Simulation summary

## 21R-SiC
revTPSS results
calculated maximum gap around the Fermi energy: 1.708 eV
calculated highest occupied to lowest unoccupied eigenvalue gap: 1.708 eV
measured: band gap 2.86 eV (21R, 4.2 K, indirect, exciton gap (exciton binding energy not added))

## NbW2C3 (P-6m2, No. 187), sulfur atom occupying a carbon lattice site (next to 6 W), 1 in every 12 substituted
optB88-vdW results
remark: doubtful: it includes the strain energy of another functional's geometry
energy of substitution: 0.0 eV